According to HSE06, Pb2As2O7 (C2) has a calculated Eg (direct) of 3.65 eV.

At the r2SCAN level, In(OH)3 (Cc) shows a calculated Eg (direct) of 3.59 eV. In experiments on In(OH)3 (Im-3), the band gap is 5.17 eV.

According to HSE06, Rb2Pt (P63/mmc) has a calculated Eg (direct) of 2.27 eV.

At the HSE06 level, YZnInO4 (R3m) shows a calculated Eg (direct) of 3.41 eV, a density of 5.82 g/cm³ and a decomposition energy (negative if stable) of 55 meV atom⁻¹.

At the r2SCANh level, Mg2P3I (C2/c) shows a calculated Eg (direct) of 2.63 eV, a density of 3.15 g/cm³ and a decomposition energy (negative if stable) of 66 meV atom⁻¹.

According to HSE06, GaP (I-43d) has a calculated Eg (direct) of 1.98 eV, a density of 4.24 g/cm³ and a decomposition energy (negative if stable) of 254 meV atom⁻¹. Experiment gives GaP (F-43m) a smallest direct gap of 2.89 eV. Experiment gives GaP (cubic -43m, F-43m) a density of 4130 kg/m³.

According to HSE06, CsLuI2Cl2 (P2/c) has a calculated Eg (direct) of 4.68 eV.

At the HSE06 level, RbSrAs (P4/nmm) shows a calculated Eg (direct) of 1.69 eV.